Cu1 Ir1 Y4 Zn2 [R-3m]
functional: optB88-vdW
density of states within about 0.2 eV of the Fermi energy: 0.568 states/eV per atom

Pd1 Te2 [P-3m1], at 3 GPa
functional: PBEsol+SOC
density of states within about 0.2 eV of the Fermi energy: 0.494 states/eV per atom
avg. Fermi velocity vF: 6.327 10⁵ m/s

Nb1 O4 W1 [Cmmm]
functional: LAK
density of states within about 0.2 eV of the Fermi energy: 0.455 states/eV per atom

NiAl2 [I4/mmm]
functional: PBEsol
density of states within about 0.2 eV of the Fermi energy: 0.271 states/eV per atom
avg. Fermi velocity vF: 7.685 10⁵ m/s

Ga1 In2 Se1 Te2 [Immm], uniaxial [010] strain of -1.5%
functional: r2SCAN
density of states within about 0.2 eV of the Fermi energy: 0.363 states/eV per atom
elastic strain energy: 1.535 meV per atom
axial stress under uniaxial loading (tensile positive): -1.173 GPa

La1 Li1 P2 Sn1 [Pmmm]
functional: SCAN
density of states within about 0.2 eV of the Fermi energy: 0.273 states/eV per atom

Al2 Co1 Cu2 [R3m], biaxial ε∥ = -1%, (0001) plane
functional: PBE
density of states within about 0.2 eV of the Fermi energy: 0.666 states/eV per atom
spin polarisation in the vicinity of the Fermi level: -39.82 %
max. atomic spin moment ms: 1.020 Bohr magnetons
elastic strain energy: 2.034 meV per atom
mean in-plane normal stress in the tension-positive convention: -2.352 GPa

Ag1 Al1 Cu1 Pt1 [Pmmm], uniaxial [010] strain of +1.6%
functional: r2SCAN
density of states within about 0.2 eV of the Fermi energy: 0.334 states/eV per atom
avg. Fermi velocity vF: 7.903 10⁵ m/s
elastic strain energy: 0.757 meV per atom
axial stress under uniaxial loading (tensile positive): 1.419 GPa